First-principles data

When a Ta–H defect pair (Ta_{Zr}–Hᵢ) in monoclinic ZrO₂ (charge +1, spin 1/2, about C1 symmetry, nucleus: Zr with 7 O at 2.05 to 2.26 Å, 3.54 Å from the atom with the most spin) is calculated with HSE06 (remark: hardly checked against measurements for such a metal; this charge is never the stable one; the isotropic part is numerically unsure by about 3 MHz; the isotropic part lacks core polarization), the ⁹¹Zr principal hyperfine coupling constant of smallest magnitude is -5.91 MHz, the intermediate-magnitude principal value of the ⁹¹Zr hyperfine tensor is -7.20 MHz and the largest-magnitude principal value of the ⁹¹Zr hyperfine tensor is -7.75 MHz.